LiHfSnS4 (space group Imma, no. 74)
functional: r²SCAN
volume per atom: 22.2 A^3/atom

Eu4Cd2TlPb (space group P4/mmm, no. 123)
functional: r²SCAN
nearest-neighbour bond length d(Eu–Cd): 3.41 Å
nearest-neighbour bond length d(Eu–Tl): 3.41 Å
nearest-neighbour bond length d(Eu–Pb): 3.43 Å

K3Sm2ErO6 (space group C2/m)
functional: HSE06
remark: 4f levels left out
computed energy band gap: 5.36 eV

Hf3SnCN (space group P-3m1, no. 164)
functional: r²SCAN
mean atoms-in-molecules (AIM) charge on Hf: 1.71 e
mean atoms-in-molecules (AIM) charge on Sn: -0.97 e
mean atoms-in-molecules (AIM) charge on C: -2.17 e
mean atoms-in-molecules (AIM) charge on N: -1.99 e